DFT results

gas-phase reaction Ga(iPr-amd)3 + H2O → Ga(OH)(iPr-amd)2 + HiPr-amd, iPr-amd: N,N'-diisopropylacetamidinato by transition-state theory on r²SCAN-D4//PBE0-D3(BJ) (remark: not checked against measurements; the barrier from the reactants' complex may be much higher) → log10 of the reaction frequency per molecule (s⁻¹) in 100 Pa of co-reactant at 200 °C -1.4, log10 of the reaction frequency per molecule (s⁻¹) in 100 Pa of co-reactant at 300 °C -0.9, log10 of the reaction frequency per molecule (s⁻¹) in 100 Pa of co-reactant at 400 °C -0.4
gas-phase reaction TiEt4 + H2S → TiEt3(SH) + C2H6 by transition-state theory on PBE0-D3(BJ) (remark: not checked against measurements; the barrier from the reactants' complex may be much higher) → log10 of the reaction frequency per molecule (s⁻¹) in 100 Pa of co-reactant at 300 °C -0.5, log10 of the reaction frequency per molecule (s⁻¹) in 100 Pa of co-reactant at 400 °C -0.2